Simulation summary

At the DFT-r2SCAN level, the (101) surface of Ti5RhSb2 (I4/mcm) (ending in Ti over Sb) shows a μ_loc (topmost Ti atoms) of 0.48 μB. At the DFT-r2SCAN level, the (0 0 1) face of Gd2OSe2 (Pnma) (terminated by Se over Gd, Gd, O, Se and Se) shows a μ_loc (topmost Gd atoms) of 6.81 μB. At the r2SCAN+U level, the (0 0 1) face of Mg2NiO8Ta2 (C2/c) (terminated by half a layer of O over O, half a layer of O and O) shows a μ_loc (topmost Ni atoms) of 1.67 μB. At the DFT-r2SCAN level, the (110) surface of MnCo3Ga2 (Cmmm) (ending in half a plane of Co over Ga, Co and Mn) shows a μ_loc (topmost Co atoms) of 2.07 μB.